{"formula": "K4ZnO3", "sg": "P-1", "xc": "r2SCAN", "pressure coefficient of the band gap dE_g/dP [meV/GPa]": 116, "calculated derivative of the band gap with respect to ln V [eV]": -3.38, "calculated hydrostatic deformation potential of the lowest direct gap (dE/d ln V) [eV]": -3.38, "bulk modulus of elasticity [GPa]": 29.1}